Simulation summary

With rVV10, we obtain for W$_{3}$S$_{5}$Te (space group Cm) a lowest optical phonon at the zone centre (negative if imaginary) of 108.3 cm⁻¹.